When NaLi5(CO3)3 (Pm) is calculated with HSE06, the E<sub>f</sub> is -1.92 eV per atom.
We ran r2SCAN on TlPbBiF6 (P-6) and found that its E<sub>f</sub> is -2.44 eV per atom.